Simulation summary

FeLaMnSi₂ (space group I4̄m2)
functional: PBEsol
DOS near E_F (about ±0.2 eV): 0.639 states/eV per atom
spin polarization near the Fermi level: -14.98 %
largest single-site spin moment (m_max): 2.130 Bohr magnetons

F₆SrTh (space group Fm3̄m)
functional: PBEsol
volume: 24.8 A^3/atom

AlGa₄NSb₄ (space group R3m)
functional: HISS
theoretical band gap: 0.00 eV

CdPbP2 (space group I-42d)
functional: LDA
remark: without LO-TO splitting
maximum zone-center phonon frequency (no LO-TO splitting): 321 cm-1